First-principles data

Ti4CoNi in P4/mmm | DFT (r2SCAN) | reflection dip wavelength λ_dip 430 nm | reflectance R(λ_dip) 49 %